Simulation summary

Task: estimate the RPBE//r²SCAN+rVV10 result for the reaction C6H9* + H2 → BuCCH + H* at a full inhibitor layer of 1-hexyne (bound by BuCCH → C6H9* + ½ H2; 6.1 per nm²) on bare Cu(111) (1.48 nm² cell) (remark: r2SCAN+rVV10 missed its lab check on layers' densities and losses; a higher saddle may lie on the way; a lower path may exist).
Answer: transition-state energy relative to the separated reactants 1.66 eV and maximum barrier from a local minimum on the reaction path 0.93 eV

Q: What does r²SCAN+rVV10 give for the reaction C3H8ClSi* + H2O → SiMe3Cl + OH* at a full inhibitor layer of chlorotrimethylsilane (bound by SiMe3Cl → SiC3H8Cl* + ½ H2; 2.5 per nm²) on bare Ru(0001) (1.57 nm² cell) (remark: this method missed its lab check on layers' densities and losses; a barrierless path may exist; a higher saddle may lie on the way; other bonds change too; some of the layer's molecules broke further as it was packed)?
A: The transition-state energy relative to the separated reactants is -0.21 eV and the maximum barrier from a local minimum on the reaction path is 0.67 eV.